With DFT (r2SCAN), we obtain for a neutral Ru vacancy (VRu) in monoclinic Ca2RuO4 (P2_1/c) (in the ruthenium-rich limit) an E_form of 1.87 eV. With hybrid DFT (HSE06), we obtain for a substitutional F impurity at the Te site (FTe) in orthorhombic CsHoCdTe3 (Cmcm) (frac. coords [0, 0.38, 0.54], Wyckoff symbol 8f) (remark: further charges may be stable; 4f levels left out) a transition level (1-/1+) above Ev of 1.41 eV and a transition level (1-/1+) below Ec of 0.78 eV. With hybrid DFT (HSE06), we obtain for migration of the Fe interstitial in cubic In2O3 (Ia-3) (bixbyite, q=+2, unpaired electrons: 4) a 3D migration barrier of 0.62 eV. With r²SCAN+rVV10 with HSE06 band edges, we obtain for a substitutional N impurity at the S site (NS) in orthorhombic ScInS3 (Cmc2_1) (on the 4a site, fractional coordinates 0, 0.39, 0.68) (remark: further charges may be stable) a no-phonon line energy for electron trapping by the defect in charge state 0 of 2.37 eV, a lattice relaxation energy for electron capture by the 0 charge state of 0.57 eV, an avg. phonon energy (e⁻ capture at q = 0) of 38 meV, a HR factor S, lower limit (e⁻ capture, charge state 0) of 15.1, a classical barrier for nonradiative electron capture in the 0 charge state of 1.43 eV and an emission peak energy for radiative electron capture in charge state 0 of 1.80 eV. Calculations on a substitutional Cl impurity at the O site (ClO) in rhombohedral Mg3TeO6 (R-3) (frac. coords [0.03, 0.2, 0.4], Wyckoff symbol 18f) with hybrid DFT (HSE06) yield a donor level (0/1+) above Ev of 4.15 eV, a donor level (0/1+) below Ec of 0.95 eV, an acceptor level (1-/0) above Ev of 4.25 eV and an acceptor level (1-/0) below Ec of 0.85 eV. Calculations on an electron trapped by its own lattice distortion in monoclinic CdZn2Te3 (Cc) with r²SCAN+rVV10 (remark: no self-trapped carrier was found) yield a self-trapping energy of 0.00 eV. With DFT (r2SCAN), we obtain for a (001)-oriented surface of orthorhombic Sr2WO5 (Pnma) (top layer Sr, then O, from the bulk band edges) an E_vac − E_CBM of 1.01 eV. With RPA+ on HSE06's orbitals, we obtain for Br migration by the interstitial mechanism in ZnTe (zinc-blende, charge +1) (remark: The final single points moved r2SCAN's barrier by -0.15 eV, so it depends on the k-points, or on which electronic state a run finds; this method missed its lab check) a 3D migration barrier of 0.53 eV. Calculations on a Rh interstitial (Rh_{i}) in rhombohedral RhF3 (R-3c) with r²SCAN with HSE06 band edges yield a N_unpaired (q = +3) of 0.00, a N_unpaired (q = +2) of 1, a N_unpaired (q = +1) of 4 and a N_unpaired (q = 0) of 5. Calculations on a substitutional Ni impurity at the Ta site (NiTa) in rhombohedral Ag2Ta4O11 (R-3c) (Wyck. 6b, frac. coords. 0 0 0) with r²SCAN with HSE06 band edges yield a no-phonon line energy for electron trapping by the defect in charge state -2 of 2.60 eV, a lattice relaxation energy for electron capture by the -2 charge state of 0.95 eV, an avg. phonon energy (e⁻ capture at q = -2) of 76 meV, a HR factor S, lower limit (e⁻ capture, charge state -2) of 12.6, a classical barrier for nonradiative electron capture in the -2 charge state of 0.71 eV and an emission peak energy for radiative electron capture in charge state -2 of 1.65 eV. With hybrid DFT (HSE06), we obtain for a (001)-oriented surface of monoclinic Ca2PtRhO6 (C2/m) (top layer O, then Rh, from the bulk band edges) an E_vac − E_CBM of 5.27 eV. With r²SCAN+rVV10, we obtain for tetragonal BaSrGa (I4mm) a local magnetic moment on Ba of 0.04 Bohr magnetons and a local magnetic moment on Ga of -0.05 Bohr magnetons.